Formula	Symmetry	System	Method	Result
tavorite-type LiNiSO₄F	-	-	mBJ	maximum atom-resolved spin moment 1.853 μB
Ta8Ni	I4/mmm	(100) surface, 9.5 Å film	DFT-r2SCAN	electronic DOS in a window of about ±0.2 eV centered on the Fermi energy 0.997 states/eV per atom
CaCo₄P₂	P4₂/mnm	-	DFT (LDA)	electronic DOS in a window of about ±0.4 eV centered on the Fermi energy 1.006 states/eV per atom
Ba₃Pd₂Cu₂ (010) surface	C2/m	film 8.7 angstroms in thickness	DFT-r2SCAN	mean NN distance 2.770 Å; geometric slab thickness excluding atomic radii 7.118 Å; min. internuclear distance 2.404 Å
Rh₃S₈	R3̄	substitutional Br impurity at the S site (BrS) (4-fold site), on 1 of 24 sublattice sites	DFT-r2SCAN	electronic DOS in a window of about ±0.4 eV centered on the Fermi energy 0.255 states/eV per atom
Ba₃TaSn₂O₉	P4/mmm	neutral native Ta interstitial (Taᵢ), 30-atom host supercell	mBEEF	electronic DOS in a window of about ±0.4 eV centered on the Fermi energy 0.075 states/eV per atom
Ca₄Mg₃	R3̄	-	MS2	electronic DOS in a window of about ±0.4 eV centered on the Fermi energy 0.830 states/eV per atom
TiRuP (101̄0) surface	P6̄2m	film 21.5 angstroms in thickness	DFT-PBEsol	surface energy σ 2.6 J m-2